| compound | space group | case | theory | remark | substitution energy [eV] |
|---|---|---|---|---|---|
| CaNi$_6$As$_4$ | P$\bar{6}$m2 | Zn$_\text{Ni}$ defect (11-fold site), 1 in 18 | HSE06 | - | 0.7 |
| SnHgS2 | P-3m1 | Ge substituting for Sn, 1 in 9 | BLYP | doubtful: it includes the strain energy of another functional's geometry | 0.8 |
| ordered Sn$_{0.5}$Ge$_{2.5}$C | Cm | P$_\text{C}$ defect (next to 4 Ge), 1 in 8 | LDA | doubtful: it includes the strain energy of another functional's geometry | -1.6 |
| NbVCo$_2$Ge$_2$ | Pm | Fe$_\text{Co}$ defect (site 1 of 8), 1 in 16 | r2SCAN+rVV10 | doubtful: it includes the strain energy of another functional's geometry | 1.2 |
| Y$_3$BiO$_3$ | P$\bar{1}$ | Se$_\text{O}$ defect (site 3 of 3), 1 in 12 | r2SCAN | - | 3.5 |
| NbTi$_3$O$_8$ | C2/m | In$_\text{Ti}$ defect (site 1 of 2), 1 in 12 | r2SCAN+D3(BJ)-ATM | - | 4.0 |
| TaWS$_2$Se$_2$ | Pm | Cl$_\text{Se}$ defect (site 1 of 4), 1 in 8 | MS1 | doubtful: it includes the strain energy of another functional's geometry | 0.8 |
| MnFe$_4$Al$_3$ | P4/mmm | Zn$_\text{Al}$ defect (8-fold site), 1 in 12 | PBEsol | - | 1.2 |